Calculated properties

an O vacancy near the HfO2/SiO2/Si0.75Ge0.25(001) interface (Si0.75Ge0.25 strained to Si) (0.3 Å into the Si0.75Ge0.25 from interface 1, the upper (001) face of Si0.75Ge0.25 against SiO2, total charge 0, reaction: Si-Si + NH3 → Si-NH2 + H-Si) was studied in r2SCAN+rVV10 (remark: one path at one site in one model; not checked against measurements), where its forward barrier equals 3.76 eV, its reverse barrier equals 1.34 eV and its reaction energy (final less initial state) equals 2.42 eV.
an N atom with a dangling bond and two back bonds to Si near the boundary between nitridated SiO2 and the (001) Si substrate (1.9 Å into the amorphous SiO2 from interface 2, total charge 0, reaction: N-H → bare N + H in a nearby bond) was studied in HISS (remark: one path at one site in one model; not checked against measurements), where its forward barrier equals 4.16 eV, its reverse barrier equals 1.08 eV and its reaction energy (final less initial state) equals 3.08 eV.
a C dangling bond back-bonded to three Si atoms near the Al2O3/4H-SiC(0001) interface (1.0 Å into the 4H-SiC from interface 2, the C face, (000-1), of 4H-SiC against Al2O3, total charge 0, reaction: C-H → bare C + H in a nearby bond) was studied in RPBE (remark: one path at one site in one model; the same calculation in HSE06 missed its lab check), where its forward barrier equals 2.90 eV.
Within r2SCAN+rVV10, oxygen vacancy (V_O) in the vicinity of the Si4O5N2/Si(001) interface (1.9 Å into the amorphous Si4O5N2 from interface 1, total charge 0, reaction: among the atoms of Si-Si + H2O, a step that breaks Si-Si and O-H and forms Si-H and Si-H) (remark: one path at one site in one model; a more direct path may be much lower; not checked against measurements) is found to have a forward barrier of 0.84 eV and a reverse barrier of 0.68 eV.
a Ge dangling bond (backed by two Si and one Ge) near the interface of SiO2 on relaxed Si0.75Ge0.25(001) (0.9 Å into the Si0.75Ge0.25 from interface 1, total charge 0, reaction: Ge• + H2 → Ge-H + H) was studied in r2SCAN+rVV10 (remark: one path at one site in one model; the released atom ends up bonded, not free; an end point may not be fully relaxed; the same calculation in HSE06 missed its lab check), where its forward barrier equals 1.26 eV, its reverse barrier equals 0.51 eV and its reaction energy (final less initial state) equals 0.76 eV.
Within r2SCAN meta-GGA, a Si dangling bond (backed by three C) near the interface of nitrided SiO2 on the polar faces of 4H-SiC (0.7 Å into the 4H-SiC from interface 1, the Si face, (0001), of 4H-SiC against nitrided SiO2, total charge 0, reaction: Si-H + H2O → Si-OH + H2) (remark: one path at one site in one model; not checked against measurements) is found to have a forward barrier of 1.38 eV, a reverse barrier of 2.64 eV and a reaction energy (final less initial state) of -1.26 eV.
Within r2SCAN meta-GGA, an O vacancy near the interface of monoclinic HfO2 with its (001) face on amorphous SiO2 (6.0 Å into the amorphous SiO2 from interface 1, total charge +1, reaction: Si-H-Si → Si-Si + H on a nearby anion) (remark: one path at one site in one model; not checked against measurements) is found to have a forward barrier of 2.03 eV, a reverse barrier of 1.32 eV and a reaction energy (final less initial state) of 0.71 eV.
V_O defect in the interface region of a-SiO2 on a-InGaZnO4 (0.8 Å into the amorphous InGaZnO4 from interface 1, total charge +2, reaction: among the atoms of H in the O vacancy + H on a nearby anion, a step that breaks In-O, Zn-O, Zn-O, O-H and Si-H and forms Ga-O, In-O, Zn-O, O-H and Si-H) was studied in r2SCAN meta-GGA (remark: one path at one site in one model; a more direct path may be much lower; more than one step, with one saddle converged; the reactants have a lower arrangement; not checked against measurements), where its forward barrier equals 0.24 eV.
Within r2SCAN meta-GGA, regular In-O bond near the a-HfO2/a-In3GaZn2O8 interface (2.3 Å into the amorphous In3GaZn2O8 from interface 1, total charge 0, reaction: In-O + H2 → In-H + H-O) (remark: one path at one site in one model; the bonds that change differ from those named; not checked against measurements) is found to have a forward barrier of 1.08 eV, a reverse barrier of 0.39 eV and a reaction energy (final less initial state) of 0.69 eV.
a near-interface Ga dangling bond with three N back-bonds at SiO2 on both polar faces of GaN (0.7 Å into the GaN from interface 1, the Ga face, (0001), of GaN against SiO2, total charge 0, reaction: Ga• + NH3 → Ga-NH2 + H) was studied in HSE06 hybrid DFT (remark: one path at one site in one model; the dangling bond's spin starts on another atom; the released atom ends up bonded, not free; not checked against measurements), where its forward barrier equals 1.39 eV, its reverse barrier equals 0.03 eV and its reaction energy (final less initial state) equals 1.36 eV.
Within HSE06 hybrid DFT, a regular O atom near the interface of amorphous Al2O3 on ZnO(11-20) (1.7 Å into the amorphous Al2O3 from interface 1, total charge +1, reaction: O-H → H on another O, sought towards the channel's middle) (remark: one path at one site in one model; not checked against measurements) is found to have a forward barrier of 0.21 eV, a reverse barrier of 0.09 eV and a reaction energy (final less initial state) of 0.11 eV.
V_O defect in the interface region of a-Al2O3 on a-InGaZnO4 (6.4 Å into the amorphous InGaZnO4 from interface 1, total charge +1, reaction: H in the O vacancy → the vacancy + H on a nearby anion) was studied in HISS (remark: one path at one site in one model; an end point may not be fully relaxed; may include a change elsewhere in the stack; the path dips below its start; not checked against measurements), where its forward barrier equals 1.22 eV.
an O vacancy in the interfacial region of orthorhombic Hf0.5Zr0.5O2(100) on amorphous SiO2 (5.9 Å into the orthorhombic Hf0.5Zr0.5O2 from interface 1, total charge +1, reaction: H in the O vacancy → the vacancy + H on a nearby anion) was studied in r2SCAN meta-GGA (remark: one path at one site in one model; not checked against measurements), where its forward barrier equals 2.89 eV, its reverse barrier equals 0.03 eV and its reaction energy (final less initial state) equals 2.85 eV.
regular Al-O bond near the a-ZrO2/a-Al2O3 interface (1.0 Å into the amorphous Al2O3 from interface 1, total charge 0, reaction: among the atoms of Al-O + HF, a step that breaks Zr-F, Zr-F, O-Al, O-H and Al-O and forms O-H, Al-F and Al-F) was studied in r2SCAN meta-GGA (remark: one path at one site in one model; a more direct path may be much lower; an end point may not be fully relaxed; not checked against measurements), where its forward barrier equals 1.42 eV and its reverse barrier equals 1.59 eV.
an O vacancy near the interface of HfO2/SiO2 on Si(110) (0.3 Å into the amorphous SiO2 from interface 1, the upper (110) face of Si against SiO2, total charge 0, reaction: Si-Si + H2 → Si-H + H-Si) was studied in HISS (remark: one path at one site in one model; not checked against measurements), where its forward barrier equals 1.15 eV, its reverse barrier equals 2.60 eV and its reaction energy (final less initial state) equals -1.45 eV.
a dangling bond on an N atom bonded to three Ga, near Si3N4/polar-GaN interfaces (0.9 Å into the GaN from interface 2, the N face, (000-1), of GaN against Si3N4, total charge 0, reaction: N• + H2 → N-H + H) was studied in RPBE (remark: one path at one site in one model; the released atom ends up bonded, not free; an end point may not be fully relaxed; not checked against measurements), where its forward barrier equals 0.24 eV, its reverse barrier equals 0.88 eV and its reaction energy (final less initial state) equals -0.64 eV.
regular In-O bond near the a-Al2O3/a-In3GaZn2O8 interface (3.3 Å into the amorphous In3GaZn2O8 from interface 2, total charge 0, reaction: In-O + H2O → In-OH + H-O) was studied in RPBE (remark: one path at one site in one model; an end point may not be fully relaxed; not checked against measurements), where its forward barrier equals 0.37 eV, its reverse barrier equals 0.50 eV and its reaction energy (final less initial state) equals -0.13 eV.
Within LC-ωPBE, a near-interface N dangling bond with two Si back bonds for Si3N4 on polar-oriented Al0.25Ga0.75N (2.4 Å into the amorphous Si3N4 from interface 2, the N face, (000-1), of Al0.25Ga0.75N against Si3N4, total charge 0, reaction: N• + H2 → N-H + H) (remark: one path at one site in one model; the released atom ends up bonded, not free; not checked against measurements) is found to have a forward barrier of 1.03 eV.
Within HISS, V_O defect in the interface region of a-Al2O3 on a-InGa3Zn2O8 (0.4 Å into the amorphous Al2O3 from interface 2, total charge +2, reaction: H in the O vacancy + H on a nearby anion → the vacancy + H2) (remark: one path at one site in one model; the H2 is bound to the site; an end point may not be fully relaxed; more than one step, with one saddle converged; the path dips below its start; the reactants have a lower arrangement; not checked against measurements) is found to have a forward barrier of 0.56 eV.
Within r2SCAN+rVV10, a three-Ga-backed N dangling-bond trap near the Al2O3-on-GaN(0001) interface (1.1 Å into the GaN from interface 2, the N face, (000-1), of GaN against Al2O3, total charge 0, reaction: N-H + H′2 → N-H′ + HH′) (remark: one path at one site in one model; not checked against measurements) is found to have a forward barrier of 1.82 eV, a reverse barrier of 1.81 eV and a reaction energy (final less initial state) of 0.00 eV.
Within HISS, a dangling bond on an In atom bonded to two P and one O, close to the interface of In-terminated InP(001) with Al2O3 (0.5 Å into the InP from interface 1, the upper cation-terminated (001) face of InP against Al2O3, total charge +1, reaction: In-H + H in a bond of the channel → bare In + H2) (remark: one path at one site in one model; the bonds that change differ from those named; an end point may not be fully relaxed; not checked against measurements) is found to have a forward barrier of 1.61 eV, a reverse barrier of 1.31 eV and a reaction energy (final less initial state) of 0.30 eV.
Ge dangling bond with two Ge and one O back bonds near the Ge(001)/GeO2 interface (0.9 Å into the Ge from interface 1, total charge 0, reaction: Ge• + H2 → Ge-H + H) was studied in HISS (remark: one path at one site in one model; the released atom ends up bonded, not free; not checked against measurements), where its forward barrier equals 1.30 eV.
Within HISS, V_O defect in the interface region of a-ZrO2 on a-SiO2 (1.2 Å into the amorphous ZrO2 from interface 1, total charge 0, reaction: the O vacancy + H2 → 2 H on its cations) (remark: one path at one site in one model; the bonds that change differ from those named; the H2 is bound to the site; may include a change elsewhere in the stack; not checked against measurements) is found to have a forward barrier of 0.16 eV, a reverse barrier of 1.79 eV and a reaction energy (final less initial state) of -1.63 eV.
a threefold-coordinated Si atom with one dangling bond and three Si neighbours, near the interface between Si2N2O and Si(001) (1.0 Å into the Si from interface 2, total charge 0, reaction: Si-H → bare Si + H in a nearby bond) was studied in HSE06 hybrid DFT (remark: one path at one site in one model; this method missed its lab check), where its forward barrier equals 2.43 eV, its reverse barrier equals 0.56 eV and its reaction energy (final less initial state) equals 1.87 eV.
a threefold-coordinated Si atom with one dangling bond and three Si neighbours, near the interface between HfO2 and Si(001) (0.7 Å into the Si from interface 2, the lower (001) face of Si against HfO2, total charge +1, reaction: Si-H → bare Si + H in a nearby bond) was studied in HSE06 hybrid DFT (remark: one path at one site in one model; a carrier stays in the bands, so the reacting atoms have another charge; this method missed its lab check), where its forward barrier equals 1.93 eV.
a regular O atom near the interface of amorphous Al2O3 on β-Ga2O3(-201) (5.4 Å into the amorphous Al2O3 from interface 2, total charge +1, reaction: O-H → H on another O, sought towards the channel's middle) was studied in r2SCAN meta-GGA (remark: one path at one site in one model; the reactants have a lower arrangement; not checked against measurements), where its forward barrier equals 0.51 eV.
a threefold-coordinated Si atom with one dangling bond and three Si neighbours, near the interface between Al2O3 and Si(001) (0.9 Å into the Si from interface 1, the upper (001) face of Si against Al2O3, total charge 0, reaction: Si-H → bare Si + H in a nearby bond) was studied in HISS (remark: one path at one site in one model; the same calculation in HSE06 missed its lab check), where its forward barrier equals 2.24 eV.
an N dangling bond (back-bonded to two Ga and one Al) near the Al2O3/Al0.25Ga0.75N(0001) interface (1.1 Å into the Al0.25Ga0.75N from interface 2, the N face, (000-1), of Al0.25Ga0.75N against Al2O3, total charge 0, reaction: N-H + H′2 → N-H′ + HH′) was studied in r2SCAN+rVV10 (remark: one path at one site in one model; not checked against measurements), where its forward barrier equals 2.59 eV, its reverse barrier equals 2.59 eV and its reaction energy (final less initial state) equals 0.00 eV.